DFT results

| Compound | Space group | System | Theory | Result |
|---|---|---|---|---|
| HfTa$_4$C$_5$ | R$\bar{3}$m, #166 | (0001) in-plane biaxial strain of -1% | PBEsol | strain normal to the (0001) plane 0.733 % |
| InS | - | isolated sheet | PBEsol+D3 | calculated band gap 2.1 eV |